First-principles data

a collision-limit estimate on ωB97M-V//PBE0-D3(BJ) with Lindemann falloff predicts that the gas-phase reaction CF4 → CF3 + F (remark: not checked against measurements) has a log10 of the upper-bound rate coefficient in s⁻¹ (300 °C, 100 Pa N2 buffer gas) of -33.5.
a collision-limit estimate on r2SCAN-D4//PBE0-D3(BJ) with Lindemann falloff predicts that the gas-phase reaction Ir(EtCp)(cod) → Ir(EtCp) + cod (cod: 1,5-cyclooctadiene) (remark: not checked against measurements; the products need a change of spin) has a log10 of the upper-bound rate coefficient in s⁻¹ (300 °C, 100 Pa N2 buffer gas) of -22.5.
a collision-limit estimate on r2SCAN-D4//PBE0-D3(BJ) with Lindemann falloff gives the gas-phase reaction Ru(PhEt)(chd) → Ru(chd) + PhEt (PhEt: ethylbenzene, chd: 1,3-cyclohexadiene) (remark: not checked against measurements) a log10 of the upper-bound rate coefficient in s⁻¹ (300 °C, 100 Pa N2 buffer gas) of -8.2.
a collision-limit estimate on ωB97M(2)//PBE0-D3(BJ) with Lindemann falloff predicts that the gas-phase reaction SiBrI3 → SiBrI2 + I (remark: not checked against measurements) has a log10 of the upper-bound rate coefficient in s⁻¹ (300 °C, 100 Pa N2 buffer gas) of -9.8.
a collision-limit estimate on ωB97M-V//PBE0-D3(BJ) with Lindemann falloff gives the gas-phase reaction Al(CH3CH(CH2)CH3)2(acac) → Al(CH3CH(CH2)CH3)2 + acac (acac: acetylacetonate) (remark: not checked against measurements) a log10 of the upper-bound rate coefficient in s⁻¹ (300 °C, 100 Pa N2 buffer gas) of -31.3.
a collision-limit estimate on ωB97M-V//PBE0-D3(BJ) with Lindemann falloff gives the gas-phase reaction AlClF2 → AlF2 + Cl (remark: not checked against measurements) a log10 of the upper-bound rate coefficient in s⁻¹ (300 °C, 100 Pa N2 buffer gas) of -31.0.
a collision-limit estimate on ωB97M-V//PBE0-D3(BJ) with Lindemann falloff gives the gas-phase reaction CH3CHNH → CH3CHN + H (remark: not checked against measurements) a log10 of the upper-bound rate coefficient in s⁻¹ (300 °C, 100 Pa N2 buffer gas) of -17.4.
transition-state theory on ωB97M(2)//ωB97M-V with Lindemann falloff predicts that the gas-phase reaction MoH2Cp2 → MoCp2 + H2 (remark: the same calculation in ωB97M-V missed its lab check on main-group rates; a bond opens before this saddle, over an unknown barrier; the products need a change of spin) has a log10 of the upper-bound rate coefficient in s⁻¹ (300 °C, 100 Pa N2 buffer gas) of -0.6.